Crystal, Space group, Case, Theory, Remark, Surface energy γ [J m-2]
AuCuIn, I4/mmm, "(001) surface, 6.8 Å film", r2SCAN+SOC, doubtful: it includes the strain energy of another functional's geometry, 0.80
Zn₃CrZr₄, P4/mmm, "(110) surface plane, t_film = 6.9 Å", HISS, doubtful: it includes the strain energy of another functional's geometry, 1.41